First-principles data

β-Ag2Te (P21/c), (010) surface, 4.4 Å film | r2SCAN | ionization energy: 4.4 eV
Pb2SeTe (R-3m), (11-20) surface, 8.9 Å film | HSE06 | ionization energy: 5.0 eV
GaS, 2D form | PBEsol | ionization energy: 6.3 eV
trigonal ordered Cd0.5Zn0.5Te (P3m1), (11-20) slab, 6.8 Å thick | PBE | ionization energy: 5.5 eV